Simulation summary

Within PBE0-D3(BJ)//ωB97X-D3(BJ), an intermediate of the gas-phase protolysis Pt(CH3)3Cp + HI → Pt(CH3)2CpI + CH4 (spin singlet, having only the reactant's Pt-C and the product's H-C among the reacting bonds) (remark: not checked against measurements) is found to have a H(298 K) − ΣH(free reactants, 298 K) of 80.5 kJ mol⁻¹.

the reactant complex of the gas-phase oxidative addition Ir(Me-amd)(CO)₂ + H₂O → IrH(Me-amd)(OH)(CO)₂ (Me-amd = N,N'-dimethylacetamidinate) (singlet; Me-amd: N,N'-dimethylacetamidinate) was studied in ωB97M-V//ωB97X-D3(BJ) (remark: not checked against measurements), where its H(298 K) − ΣH(free reactants, 298 K) equals -23.9 kJ mol⁻¹.

Within PBE0-D3(BJ)//ωB97X-D3(BJ), the prereaction complex for gas-phase formation of Sc(CH₃O)₂Cl and HCl from Sc(CH₃O)Cl₂ and CH₃OH by protonolysis (spin-zero state) (remark: not checked against measurements) is found to have a H(298 K) − ΣH(free reactants, 298 K) of -117.9 kJ mol⁻¹.

Within r2SCAN-D4//ωB97X-D3(BJ) (ωB97X-V for some structures), an intermediate of the gas-phase ligand exchange WBr5 + AlH(CH3)2 → WHBr4 + Al(CH3)2Br (doublet, with both the old and the new bonds, off the path) (remark: not checked against measurements; strong spin-orbit coupling is left out) is found to have a H(298 K) − ΣH(free reactants, 298 K) of -155.1 kJ mol⁻¹.

Within PBE0-D3(BJ)//ωB97X-D3(BJ), the product complex of the gas-phase ligand exchange Ru(acac)2(CO)2 + AlCl3 → Ru(acac)Cl(CO)2 + Al(acac)Cl2 (singlet; acac: acetylacetonate) (remark: not checked against measurements) is found to have a H(298 K) − ΣH(free reactants, 298 K) of -195.3 kJ mol⁻¹.

the reactant complex of the gas-phase oxidative addition MoHCp(CO)2 + Si2H6 → MoH(SiH3)2Cp(CO)2 (spin-zero state) was studied in ωB97M-V//ωB97X-D3(BJ) (remark: not checked against measurements), where its H(298 K) − ΣH(free reactants, 298 K) equals -138.4 kJ mol⁻¹.

an intermediate of the gas-phase ligand exchange Hf(N(CH3)2)3Cp + AlH3 → HfH(N(CH3)2)2Cp + AlH2(N(CH3)2) (spin multiplicity 1, containing both the breaking and the forming bonds) was studied in ωB97M-V//ωB97X-D3(BJ) (remark: not checked against measurements), where its H(298 K) − ΣH(free reactants, 298 K) equals -163.6 kJ mol⁻¹.

the reactant complex of the gas-phase protolysis Sn(OH)Cl3 + H2O → Sn(OH)2Cl2 + HCl (singlet) was studied in ωB97M-V//ωB97X-D3(BJ) (remark: not checked against measurements), where its H(298 K) − ΣH(free reactants, 298 K) equals -44.1 kJ mol⁻¹.

Within r2SCAN-D4//ωB97X-D3(BJ), the reactant complex of the gas-phase reaction MoO2(acac)2 + C6H5OH → MoO(OC6H5)(acac)2(OH) (singlet; second reactant: a molecular model of a phenolic hydroxyl; surface modeled: an oxidised carbon mask, or a resist; acac: acetylacetonate) (remark: not checked against measurements) is found to have a H(298 K) − ΣH(free reactants, 298 K) of -54.2 kJ mol⁻¹.

the pre-reactive complex for gas-phase ligand exchange between RuF₅ and TiCl₄ to form RuClF₄ and TiCl₃F (quartet state) was studied in PBE0-D3(BJ)//ωB97X-D3(BJ) (remark: not checked against measurements), where its H(298 K) − ΣH(free reactants, 298 K) equals -8.8 kJ mol⁻¹.

Within r2SCAN-D4//ωB97X-D3(BJ), the complex of CoH(CO)₃ with Si(CH₂CHCH₂)(CH₃)₃ formed when Co(CH₂CHCH₂)(CO)₃ and SiH(CH₃)₃ exchange ligands in the gas phase (spin-zero state) (remark: not checked against measurements) is found to have a H(298 K) − ΣH(free reactants, 298 K) of -27.1 kJ mol⁻¹.

Within PW6B95-D3(BJ)//ωB97X-D3(BJ), the reactant complex of the gas-phase protolysis WO(NH2)2F2 + NH3 → WO(NH2)3F + HF (singlet) (remark: not checked against measurements) is found to have a H(298 K) − ΣH(free reactants, 298 K) of -69.4 kJ mol⁻¹.

Within ωB97M-V//ωB97X-D3(BJ), the pre-reactive complex for gas-phase ligand exchange between NiHCl and BH₃ to form NiH₂ and BH₂Cl (spin triplet) (remark: not checked against measurements) is found to have a H(298 K) − ΣH(free reactants, 298 K) of -208.5 kJ mol⁻¹.

Within r2SCAN-D4//ωB97X-D3(BJ), the reactant complex of the gas-phase abstraction Ti(CH3)2Cp2 + CH3 → Ti(CH2)(CH3)Cp2 + CH4 (doublet) (remark: not checked against measurements) is found to have a H(298 K) − ΣH(free reactants, 298 K) of -3.0 kJ mol⁻¹.

the complex of Sn(CH₃)Cl₃ with Ga(CH₃)₂Cl formed when SnCl₄ and Ga(CH₃)₃ exchange ligands in the gas phase (spin-zero state) was studied in r2SCAN-D4//ωB97X-D3(BJ) (remark: not checked against measurements), where its H(298 K) − ΣH(free reactants, 298 K) equals -129.1 kJ mol⁻¹.

the reactant complex of the gas-phase ligand exchange NiH(tmeda)Cl + BH3 → NiH2(tmeda) + BH2Cl (triplet; tmeda: tetramethylethylenediamine) was studied in PBE0-D3(BJ)//ωB97X-D3(BJ) (ωB97X-V for some structures) (remark: not checked against measurements; a ground state's spin is unsure), where its H(298 K) − ΣH(free reactants, 298 K) equals -198.2 kJ mol⁻¹.

the product complex of the gas-phase ligand exchange Pt(MeCp)(CH3)3 + SiCl4 → Pt(MeCp)(CH3)2Cl + SiCl3CH3 (spin-zero state) was studied in ωB97M-V//ωB97X-D3(BJ) (remark: not checked against measurements), where its H(298 K) − ΣH(free reactants, 298 K) equals -30.7 kJ mol⁻¹.

an intermediate of the gas-phase ligand exchange MoO2I2 + Al(N(CH3)2)3 → MoO2(N(CH3)2)I + Al(N(CH3)2)2I (spin multiplicity 1, containing both the breaking and the forming bonds) was studied in PBE0-D3(BJ)//ωB97X-D3(BJ) (remark: not checked against measurements), where its H(298 K) − ΣH(free reactants, 298 K) equals -117.2 kJ mol⁻¹.

an intermediate of the gas-phase ligand exchange Rh(acac)(cod) + AlI3 → Rh(cod)I + Al(acac)I2 (singlet, with both the old and the new bonds; acac: acetylacetonate, cod: 1,5-cyclooctadiene) was studied in ωB97M-V//ωB97X-D3(BJ) (remark: not checked against measurements), where its H(298 K) − ΣH(free reactants, 298 K) equals -153.1 kJ mol⁻¹.

Within PW6B95-D3(BJ)//ωB97X-D3(BJ), an intermediate of the gas-phase ligand exchange Co(CH2CHCH2)(CO)3 + Al(CH3)3 → Co(CH3)(CO)3 + Al(CH2CHCH2)(CH3)2 (singlet, with both the old and the new bonds) (remark: not checked against measurements) is found to have a H(298 K) − ΣH(free reactants, 298 K) of 43.7 kJ mol⁻¹.

Within PW6B95-D3(BJ)//ωB97X-D3(BJ), the reactant complex of the gas-phase oxidative addition MoHCp(CO)2 + HI → MoH2CpI(CO)2 (singlet) (remark: not checked against measurements) is found to have a H(298 K) − ΣH(free reactants, 298 K) of -81.0 kJ mol⁻¹.

the prereaction complex for gas-phase formation of Ge(OH)₄ and HCl from GeCl(OH)₃ and H₂O by protonolysis (spin-zero state) was studied in PBE0-D3(BJ)//ωB97X-D3(BJ) (remark: not checked against measurements), where its H(298 K) − ΣH(free reactants, 298 K) equals -33.2 kJ mol⁻¹.

the reactant complex of the gas-phase ligand exchange RhF6 + Ga(CH3)3 → Rh(CH3)F5 + Ga(CH3)2F (quartet) was studied in r2SCAN-D4//ωB97X-D3(BJ) (remark: not checked against measurements), where its H(298 K) − ΣH(free reactants, 298 K) equals -247.9 kJ mol⁻¹.

Within r2SCAN-D4//ωB97X-D3(BJ), an intermediate in the gas-phase ligand-exchange reaction Co(CH₂CHCH₂)(CO)₃ + Al(C₂H₅)₃ → Co(C₂H₅)(CO)₃ + Al(CH₂CHCH₂)(C₂H₅)₂ (spin multiplicity 1, containing both the breaking and the forming bonds) (remark: not checked against measurements) is found to have a H(298 K) − ΣH(free reactants, 298 K) of 46.4 kJ mol⁻¹.